Simulation summary

* the reaction CH3NH* → CH2NH* + H* on Si-terminated C49-TiSi2(021) (axes a < c < b): harmonic transition-state theory on optB88-vdW//rev-vdW-DF2 (remark: the same calculation in rev-vdW-DF2 missed its lab check on barriers) lg(k_fwd/s⁻¹) at 200 °C -2.0, lg(k_fwd/s⁻¹) at 300 °C 0.6, lg(k_fwd/s⁻¹) at 400 °C 2.4
* monoclinic ZrO2 (P21/c) alloyed with Y and Nb at 6.25% and 6.25% of the metal sites, respectively, stress-free, Zr28Y2Nb2O64 SQS supercell, one configuration: r²SCAN (remark: not checked against measurements) total energy difference with respect to the polar Pca2_1 polymorph -43.0 meV per formula unit
* F-decorated O vacancy near the interface of amorphous Al2O3 on amorphous In3GaZn2O8, 0.4 Å deep in a-In3GaZn2O8, measured from interface 1: r²SCAN (remark: one site in one model; not checked against measurements) energy released on binding a free F atom, with the defect in charge state +1 both before and after 6.34 eV
* an intermediate of the gas-phase protolysis TaI5 + N2H4 → Ta(NH2NH)I4 + HI, singlet, whose only reacting bonds are the old H-N and the new Ta-N: PBE0-D3(BJ)//ωB97X-D3(BJ) (remark: not checked against measurements) relative enthalpy ΔH at 298 K (isolated reactants taken as zero) -76.3 kJ mol⁻¹
* a free-standing (001) film of 6 cation layers cut from polar orthorhombic (Pca21) HfO2, polar axis c, 1×2 cell, with 2 × (OH⁻ added on the positive face and H⁺ added on the negative face), doped with 1 N for O and 1 F for O per 52 Å² cell, dopants in the outermost cation layer at the polarization's positive face: r2SCAN+rVV10 (remark: this method missed its lab check; includes a lasting rearrangement of the host) energy change on dopant segregation from the middle of the slab (negative if energetically preferred) -1.142 eV per N
* O on S's site beside O on S's site in the same plane in free-standing monolayer 2H-MoS2: HSE06 (remark: a lower bound, as the guest's own compounds aren't counted; not checked against measurements) E_f (q = 0, Mo-rich, μ_O from O2 gas) -4.93 eV, E_f (q = 0, S-rich, μ_O from O2 gas) -2.00 eV
* single V atom on freestanding graphene containing a 21.8° tilt grain boundary composed of 5-7 rings: HSE06+rVV10 on r2SCAN+rVV10 geometries (remark: not checked against measurements; assumes that the spin changes freely) through-plane migration barrier across the sheet from the landing site 5.19 eV
* Σ19 (532)[-111] symmetric tilt grain boundary in diamond-cubic Ge: r²SCAN (remark: not checked against measurements; a lower structure may exist; may depend on the cell's size) separation energy per unit area with respect to the crystal's relaxed free surfaces 1.64 J m⁻²
* bare Pt(111), one impact of a neutral 6.8 eV Xe atom, incident at 45° from the normal, on a line that passes 1.17 Å from Pt at the top and 1.94 Å from Pt at the top, slab at 0 K, depths below the host's highest atom, negative above it: r2SCAN molecular dynamics (remark: one trajectory, not a mean) projectile depth in the 119.8 fs snapshot -1.87 Å, projectile depth in the 143.7 fs snapshot -1.95 Å, projectile depth in the 201.3 fs snapshot -2.65 Å, projectile depth in the 256.4 fs snapshot -3.43 Å, projectile depth in the 284.1 fs snapshot -3.82 Å, projectile depth in the 339.7 fs snapshot -4.58 Å
* m-zirconium(IV) oxide, zirconium-site niobium adjacent to hydrogen in an interstitial position, C1-symmetric defect with net charge -1: r²SCAN bond length r(H–Nb) in the defect centre 1.778 Å, net spin magnetic moment 1 μB
* amorphous CoSi (a-CoSi), generated by the melt-quench method, ionic motion neglected: PBEsol + Kubo-Greenwood (remark: the same calculation in r2SCAN missed its lab check on glasses; the true value may be far higher, owing to localization; a learned potential made the glass) residual resistivity 281 μΩ cm
* the gas-phase reaction Al(vinyl)Cl2 → AlHCl2 + C2H2: CCSD(T)//PBE0-D3(BJ) (remark: not checked against measurements) ΔH_298K for the reaction 181.6 kJ mol⁻¹
* a-InGaZnO4, Ga atom (bonded to 4 O and 1 H; to 4 O without the defect; 1.88 Å from the defect) at interstitial H (charge -1; as H on metal; nearest metals In at 1.7 Å, Ga at 1.9 Å, Ga at 2.9 Å, In at 3.4 Å and In at 3.5 Å): HSE06 on r2SCAN geometries (remark: such values missed their lab check; a learned potential made the glass; usually not the lowest form at this charge) ⁷¹Ga quadrupolar coupling constant C_Q 21.4 MHz
* a-Ta2O5 with a surface OH coverage of 4.7 per nm², reaction O-H* + MoOF4 → O-MoOF3* + HF, 1.27 nm² slab cell, gas phase at 10 Pa: transition-state theory on ωB97M-V//r2SCAN+rVV10 (remark: r2SCAN+rVV10 missed its lab check on sticking probabilities; a lower path may exist; a proton moves first, over the path's highest saddle; one patch of a glass that a learned potential made; the slab has a lower form; with estimated vibrations) log10 of the backward rate constant (s⁻¹) at 250 °C 7.1, log10 of the reaction probability per impingement at T = 250 °C 0.0
* the reaction Cu(iPr-amd)* → Cu* + iPr-amd* on Al-terminated θ-CuAl2(001) precovered with 6.6 CH3 per nm², 1.83 nm² cell, iPr-amd: N,N'-diisopropylacetamidinate: RPBE//rev-vdW-DF2 (remark: the surface itself rearranges; the layer rearranges into a higher form than its reference, and a lower one may exist) E_a from the adsorbed reactant 1.29 eV, apparent activation barrier, referenced to the gas-phase reactant 0.94 eV, change in apparent activation energy relative to the clean surface, both measured from the gas phase 3.04 eV
* the gas-phase dissociation MgH(OH)⁻ → MgH + OH⁻: ωB97M-V//ωB97X-D3(BJ) (remark: not checked against measurements) energy of dissociation at 0 K 3.12 eV
* C in Fd-3m, interstitial H, in the lowest form on its migration path: PBEsol (remark: the same calculation in r2SCAN missed its lab check) lowest eigenvalue of the elastic dipole tensor in charge state -1, with the Fermi level at the VBM (positive for lattice expansion) 2.4 eV, second-largest principal value of the elastic dipole tensor P_ij at q = -1 with the Fermi level at the valence band edge (positive sign for expansion) 2.4 eV, P_max(q = -1, E_F = E_VBM), largest eigenvalue of the elastic dipole tensor (positive = expansion) 40.2 eV
* the Σ11 (113)[1-10] symmetric tilt grain boundary in fcc Ir, pulled along its normal at 0 K with the lateral lattice held, 22-site bicrystal 2.7 Å across at its narrowest with boundaries 13 Å apart, 450 eV cutoff, strain counted from the clean bicrystal's length: r²SCAN distance between the Ir-Ir neighbours that the load stretches most (at the highest stress) 2.87 Å, radius of the largest void, to the nearest nucleus (at the highest stress) 2.1 Å, largest lateral slip between neighbouring atoms (at the highest stress) 0.1 Å
* the reaction SiCl3I* → SiCl2I* + Cl* on Ni-terminated δ-Ni2Si(100) (axes b < a < c): RPBE//rev-vdW-DF2 (remark: not checked against measurements; a bond is so stretched that an adsorbate may be little more than its pieces) surface reaction energy ΔE, each adsorbate in its own cell -1.16 eV
* a free-standing (100) film of 5 cation layers cut from body-centred tetragonal (P42/mnm) AlN, indexed on a 5.3 × 5.3 × 3.1 Å cell, bare: r2SCAN+rVV10 (remark: not checked against measurements) mean d(M–N_3c) at the surface 1.79 Å, average Bader charge of surface N_3c -2.35 e, mean d(M–N_4c) at the surface 1.88 Å, average Bader charge of surface N_4c -2.42 e
* dissociation of adsorbed hfac into CF2C(O)CHC(CF3)O* and F* on Ru(0001), hfac: hexafluoroacetylacetonate: harmonic transition-state theory on optB88-vdW//rev-vdW-DF2 (remark: the same calculation in rev-vdW-DF2 missed its lab check on barriers) lg(k_fwd/s⁻¹) at 200 °C 6.5, lg(k_fwd/s⁻¹) at 300 °C 7.6, lg(k_fwd/s⁻¹) at 400 °C 8.5, common logarithm of the rate constant of the back reaction in s⁻¹ per site, at 300 °C and unit coverages 1.8
* freestanding (-111)-oriented monoclinic Hf0.5Zr0.5O2 (P21/c) thin film with a thickness of 2 cation layers, alternating Hf/Zr layers, coverage of 4 H2O per 44 Å² surface cell on each side: r2SCAN+rVV10 (remark: this method missed its lab check) surface energy per unit area (mean of both faces, relative to the crystal and free H2O at 0 K) -0.4 J m⁻², adsorption energy per H2O relative to the bare film (negative if favorable) -1.224 eV
* antiparallel-stacked HfSe2 bilayer (interlayer sliding, AbC AcB → AbC BaC), out-of-plane pressure of 2 GPa, stacking labeled bottom to top, anions in uppercase: r2SCAN+rVV10 (remark: not checked against measurements) shear domain-wall energy per unit length in the FK model 0.928 eV/nm, tensile-type domain boundary energy (Frenkel-Kontorova) 1.452 eV/nm, tensile domain wall width (Frenkel-Kontorova model) 5.27 nm
* single chlorine atom adsorbed on the clean α-Al2O3(1-102) surface, θ = 0.82 nm⁻²: ωB97M-V//r2SCAN+rVV10 (remark: not checked against measurements) ΔE_ads (negative means binding) -1.05 eV, adsorption energy relative to ½ Cl2 0.20 eV
* second transition state in the aqueous oxidation of the Si-Si bond of SiF-Si under the dimer of a nine-atom cage cut from Si(100) and capped with H (a cluster model of silicon) by H2O2, 3 further explicit waters, etchant at 1 mol/L, multistep oxidation; at this point: Si-O forms, Si-Si breaks, O-O breaks and 2 H transfers: B3LYP-D4/C-PCM Si–Si distance to the leaving group 2.499 Å, magnitude of the imaginary vibrational frequency 413 cm^-1
* reaction of adsorbed ZnCl with adsorbed H to form adsorbed Zn and adsorbed HCl on Cu(111): harmonic transition-state theory on RPBE//rev-vdW-DF2 log10 of the forward rate constant in s⁻¹ at 200 °C, per site at unit coverages -4.1, log10 of the forward rate constant in s⁻¹ at 300 °C, per site at unit coverages -1.0, log10 of the forward rate constant in s⁻¹ at 400 °C, per site at unit coverages 1.2, common logarithm of the rate constant of the back reaction in s⁻¹ per site, at 300 °C and unit coverages 9.3
* an extra Sb atom in porous organosilicate glass (SiCOH) with two methyl groups to three Si, charge -1, Fermi level at mid-gap, mean over cells' lowest sites: PBEsol on r2SCAN geometries (remark: not checked against measurements; the glass is a bond-switching model) solution energy relative to bulk Sb 3.71 eV, solution energy relative to an isolated Sb atom 0.61 eV
* single gas-phase pair of neutral Xe and Pt atoms, ΔE = E_pair − ΣE_atom, lowest electronic state identified: scalar-relativistic MP2 (remark: not checked against measurements; lacks spin-orbit coupling, which matters here) interaction energy at a separation of 1.2 Å 140.2 eV, interaction energy at a separation of 1.3 Å 89.32 eV, interaction energy at a separation of 1.4 Å 56.83 eV, interaction energy at a separation of 1.5 Å 35.88 eV, interaction energy at a separation of 1.6 Å 22.25 eV, interaction energy at a separation of 1.8 Å 7.606 eV
* amorphous Si3N4 with 4.3 NH2 and 4.3 NH per nm², reaction N-H* + Ru(EtCp)2 → N-Ru(EtCp)* + EtCpH (Ru(EtCp)2 = bis(ethylcyclopentadienyl)ruthenium) at a full inhibitor layer of trichloro(propyl)silane (bound by Si(nPr)Cl3 + H* → SiC3H7Cl2* + HCl; 2.6 per nm²), less one molecule per cell,, 1.16 nm² cell, gas at 10 Pa: transition-state theory on ωB97M-V//r2SCAN+rVV10 (remark: not checked against measurements; its edge-sharing tetrahedra may be unusually reactive; one patch of a glass that a learned potential made; the slab has a lower form; with estimated vibrations) Arrhenius activation energy referenced to the adsorbed state at 250 °C 3.80 eV, log10(k/s⁻¹) from the adsorbed state at 250 °C -23.7, log10 of the backward rate constant (s⁻¹) at 250 °C 5.2, log10 of the reaction probability per impingement at T = 250 °C -34.5
* reaction NiCp(NO)(g) + 3 H2(g) → Ni(s) + CpH(g) + NH3(g) + H2O(g): rev-vdW-DF2 (remark: this method missed its lab check, putting depositions too far uphill) reaction energy (electronic) -3.19 eV, reaction Gibbs energy at 200 °C with all gaseous species at partial pressures of 1 bar -2.31 eV, reaction Gibbs energy at 300 °C with all gaseous species at partial pressures of 1 bar -2.23 eV, reaction Gibbs energy at 400 °C with all gaseous species at partial pressures of 1 bar -2.15 eV
* first transition state (TS1) for H2PO4⁻ attack on Si(OH)3-OSiH3 (a cluster representing SiO2) leading to Si–O bond rupture in water, 3 further explicit waters, etchant at 1 mol/L, associative path; at this point: Si-O forms: B3LYP-D4/C-PCM silicon–oxygen separation along the bond to the leaving group 1.683 Å, magnitude of the imaginary vibrational frequency 123 cm^-1, r(Si–O, forming) 2.213 Å, entering group–reaction centre–leaving group angle 175 °
* anatase titanium(IV) oxide in I41/amd, titanium-site iron, charge +2, spin 2, about Cs symmetry, nucleus: O with 1 Fe at 1.90 Å and 2 Ti at 2.16 to 2.33 Å, 1.9 Å from the atom with the most spin: PBEsol on HSE06 geometries (remark: a lower, rearranged state exists) isotropic part of the ¹⁷O hyperfine tensor -8.14 MHz, ¹⁷O anisotropic hfi parameter (A∥ − a)/2 -23.0 MHz, ¹⁷O quadrupole coupling constant -7.20 MHz, local spin population from Voronoi analysis 0.688 electrons